crystal	space group	functional	result
SrMoSiO₆	P-31c, no. 163	DFT-r2SCAN	density 4.48 g/cm³; energy above competing phases 186 meV/atom; cohesive energy 5.91 eV/atom
Bi3InSe6	P21/m	r2SCAN+rVV10	density 6.91 g/cm³; cohesive energy 3.12 eV/atom
Mn₂Co₂C	P4/mmm, no. 123	DFT-r2SCAN	density 7.08 g/cm³; energy above competing phases 176 meV/atom; cohesive energy 4.68 eV/atom; states at Fermi level 0.42 per eV per atom
SrV3NSe4	Pm	DFT-r2SCAN	density 5.05 g/cm³; energy above competing phases 210 meV/atom; cohesive energy 4.59 eV/atom; states at Fermi level 0.23 per eV per atom